Computed values

compound  space group  case  functional  remark  result
Sr2GaSbO6  P4/mbm  V_Sr^0, 40-atom cell  DFT (r2SCAN)  doubtful  net spin moment of the cell 1.981 μB
CaFCl  P6_3/mmc  La_Ca, 1 in 8  r2SCAN+D3(BJ)-ATM  -  net spin moment of the cell 0.926 μB; largest spin moment on one atom 0.274 μB
Cd2TiSnO6  R3  V_Ti^0, 40-atom cell  LAK  -  net spin moment of the cell 4 μB; largest spin moment on one atom 0.630 μB
MgMnO3  R-3  In substituting for Mg, 1 in 8  DFT-PBEsol  doubtful: the moment doesn't fit the electron count, so bands are partly filled on this k-mesh  net spin moment of the cell 0.799 μB; largest spin moment on one atom 2.731 μB
Ga2AlN3  P6_3mc  V_Ga^0 (site 2 of 2), 48-atom cell  DFT (r2SCAN)  -  net spin moment of the cell 3 μB; largest spin moment on one atom 0.559 μB
ordered W0.5Mo0.5SSe  P-6m2  Sb_W, 1 in 4  DFT-PBEsol  doubtful  net spin moment of the cell 0.001 μB; largest spin moment on one atom 0.000 μB
1T-hafnium disulfide  P-3m1  H_i^0, under +3% of biaxial strain in the (0001) plane, 27-atom cell  HSE03  doubtful  net spin moment of the cell 1 μB
LiAl5O8  Pmna  V_Al^0 (site 3 of 3), 28-atom cell  DFT (r2SCAN)  -  net spin moment of the cell 3 μB; largest spin moment on one atom 0.436 μB
AlBN2  -  C substituting for N (next to 2 B) in a sheet, 1 in 16  DFT-PBE  doubtful  net spin moment of the cell 1 μB
K2Se (potassium selenide)  I4/mmm  Se_K^0, under +1.5% of biaxial strain in the (001) plane, 24-atom cell  DFT-PBEsol  -  net spin moment of the cell 1 μB; largest spin moment on one atom 0.260 μB
ZrTi3O8  P2  N substituting for O (site 3 of 4), 1 in 16  LDA+U  -  net spin moment of the cell 1 μB; largest spin moment on one atom 0.628 μB
In2BPAs2  I-4m2  Ge_B, 1 in 5  DFT-PBE  doubtful: the moment doesn't fit the electron count, so bands are partly filled on this k-mesh  net spin moment of the cell 0.555 μB; largest spin moment on one atom 0.038 μB
BaSnF4 (barium tetrafluorostannate)  P4/nmm  Bi_Sn, 1 in 4  PBE+D3  doubtful  net spin moment of the cell 0.331 μB; largest spin moment on one atom 0.098 μB
Hf2GeSiO8  I-4m2  neutral Hf vacancy (site 2 of 2), 48-atom cell  AM05  -  net spin moment of the cell 4.004 μB; largest spin moment on one atom 0.319 μB
In5BN4P2  P3m1  In_P^0 (3-fold site), 36-atom cell  DFT-PBEsol  doubtful  net spin moment of the cell 0.274 μB; largest spin moment on one atom 0.041 μB
Si2CO6  C2  V_C^0, 36-atom cell  DFT-PBEsol  -  net spin moment of the cell 4 μB; largest spin moment on one atom 0.738 μB
InScN2  Cm  neutral N interstitial, 36-atom cell  DFT-PBEsol  -  net spin moment of the cell 1 μB; largest spin moment on one atom 0.166 μB
Si6Ge5Sn  P3m1  V_Ge^0 (site 1 of 5), 36-atom cell  DFT (r2SCAN)  doubtful: the moment doesn't fit the electron count, so bands are partly filled on this k-mesh  net spin moment of the cell 0.667 μB; largest spin moment on one atom 0.068 μB
B1 lead sulfide  -  S_Pb^0, 32-atom cell  hybrid DFT (HSE06)  doubtful  net spin moment of the cell 1.997 μB
ordered Mo0.5W0.5S1.5Se0.5  P3m1  As_Se (next to 3 Mo), 1 in 6  PBE+D3(BJ)  doubtful  net spin moment of the cell 0.274 μB; largest spin moment on one atom 0.044 μB
zinc-blende gallium arsenide  -  Ga_As^0, 54-atom cell  SCAN  doubtful: the moment doesn't fit the electron count, so bands are partly filled on this k-mesh  net spin moment of the cell 1.288 μB; largest spin moment on one atom 0.135 μB
chalcopyrite silver gallium sulfide  -  V_Ag^0, 32-atom cell  SCAN  doubtful: the moment doesn't fit the electron count, so bands are partly filled on this k-mesh  net spin moment of the cell 0.886 μB; largest spin moment on one atom 0.048 μB
ilmenite-type LiAsO3  R-3  Sn substituting for As, 1 in 8  DFT (LDA)  -  net spin moment of the cell 0.999 μB; largest spin moment on one atom 0.078 μB
MgCdZnO3  P3m1  V_Cd^0 (site 1 of 2), 36-atom cell  r2SCAN+D3(BJ)  -  net spin moment of the cell 1.985 μB; largest spin moment on one atom 0.520 μB